Calculations on Hf5 Rh3 (space group P4/mmm, no. 123) with DFT (r2SCAN) yield a shear modulus of 58.0 GPa, a Young's modulus of 156 GPa, a Poisson ratio of 0.34, a density of 13.6 g/cm³, a hydrostatic bulk modulus of 164 GPa and a universal anisotropy index of 0.17.

With DFT (r2SCAN), we obtain for Zr2CSe MAX phase (space group P63/mmc) a shear modulus of 110 GPa, a Young's modulus of 269 GPa, a Poisson ratio of 0.22, a density of 6.88 g/cm³, a hydrostatic bulk modulus of 159 GPa and a universal anisotropy index of 0.08.

Calculations on As16 Te3 (space group R-3m, no. 166) with r2SCAN+rVV10 yield a shear modulus of 25.0 GPa, a Young's modulus of 62.4 GPa, a Poisson ratio of 0.25, a density of 5.89 g/cm³, a hydrostatic bulk modulus of 31.6 GPa and a universal anisotropy index of 3.4.

With DFT (r2SCAN), we obtain for Cu2 Si2 Th1 (space group I4/mmm, no. 139) a shear modulus of 79.2 GPa, a Young's modulus of 199 GPa, a Poisson ratio of 0.26, a density of 8.35 g/cm³, a hydrostatic bulk modulus of 138 GPa and a universal anisotropy index of 0.17.

With DFT (r2SCAN), we obtain for B2 NdTl a shear modulus of 18.8 GPa, a Young's modulus of 50.9 GPa, a Poisson ratio of 0.35, a density of 9.87 g/cm³, a hydrostatic bulk modulus of 58.0 GPa and a universal anisotropy index of 3.1.

With DFT (r2SCAN), we obtain for Ti3Zn2 (space group I4/mmm) a shear modulus of 36.4 GPa, a Young's modulus of 98.5 GPa, a Poisson ratio of 0.35, a density of 5.78 g/cm³, a hydrostatic bulk modulus of 105 GPa and a universal anisotropy index of 32.

Calculations on Cu1 Rh2 (space group P-3m1, no. 164) with DFT (r2SCAN) yield a shear modulus of 110 GPa, a Young's modulus of 286 GPa, a Poisson ratio of 0.30, a density of 11.3 g/cm³, a hydrostatic bulk modulus of 235 GPa and a universal anisotropy index of 0.76.

With DFT (r2SCAN), we obtain for Cu1 In4 Ni1 (space group P4/mmm, no. 123) a shear modulus of 38.6 GPa, a Young's modulus of 100 GPa, a Poisson ratio of 0.30, a density of 8.01 g/cm³, a hydrostatic bulk modulus of 82.1 GPa and a universal anisotropy index of 0.01.

With DFT (r2SCAN), we obtain for Nb1 Ru4 Sc3 (space group I4/mmm, no. 139) a shear modulus of 84.7 GPa, a Young's modulus of 219 GPa, a Poisson ratio of 0.30, a density of 8.16 g/cm³, a hydrostatic bulk modulus of 179 GPa and a universal anisotropy index of 0.38.

Calculations on Al4 Au1 Ru3 (space group Pmmm, no. 47) with DFT (r2SCAN) yield a shear modulus of 119 GPa, a Young's modulus of 298 GPa, a Poisson ratio of 0.26, a density of 9.19 g/cm³, a hydrostatic bulk modulus of 203 GPa and a universal anisotropy index of 0.02.

Calculations on Zn4MnS5 (space group P3m1) with DFT (r2SCAN) yield a shear modulus of 30.5 GPa, a Young's modulus of 80.6 GPa, a Poisson ratio of 0.32, a density of 3.97 g/cm³, a hydrostatic bulk modulus of 74.0 GPa and a universal anisotropy index of 0.24.

With r2SCAN+U, we obtain for Tl2Co(H2P2O7)2·2H2O (space group P-1, no. 2) a shear modulus of 11.4 GPa, a Young's modulus of 29.4 GPa, a Poisson ratio of 0.29, a density of 3.83 g/cm³, a hydrostatic bulk modulus of 22.6 GPa and a universal anisotropy index of 2.2.

With DFT (r2SCAN), we obtain for Ti2 Zn1 Zr3 (space group P4/mmm, no. 123) a shear modulus of 25.2 GPa, a Young's modulus of 69.5 GPa, a Poisson ratio of 0.38, a density of 6.03 g/cm³, a hydrostatic bulk modulus of 95.7 GPa and a universal anisotropy index of 2.0.

Calculations on Ca3Pd4Al4 (space group Immm) with DFT (r2SCAN) yield a shear modulus of 31.8 GPa, a Young's modulus of 84.9 GPa, a Poisson ratio of 0.33, a density of 5.09 g/cm³, a hydrostatic bulk modulus of 85.0 GPa and a universal anisotropy index of 0.86.

Calculations on Mg1 P1 Te3 (space group R-3, no. 148) with r2SCAN+rVV10 yield a shear modulus of 16.4 GPa, a Young's modulus of 40.3 GPa, a Poisson ratio of 0.23, a density of 4.85 g/cm³, a hydrostatic bulk modulus of 21.2 GPa and a universal anisotropy index of 1.9.

Calculations on monoclinic K3Co(CN)6 with DFT (r2SCAN) yield a shear modulus of 6.0 GPa, a Young's modulus of 16.3 GPa, a Poisson ratio of 0.36, a density of 1.92 g/cm³, a hydrostatic bulk modulus of 19.1 GPa and a universal anisotropy index of 2.8. When it is measured, the density is 1.91 g/cm³ (298 K).